α-Ge, substitutional P impurity by derived from HSE06, and from the study of a defect (r2SCAN, against HSE06's band edges) → formation energy of ionised P at the conduction-band bottom 0.96 eV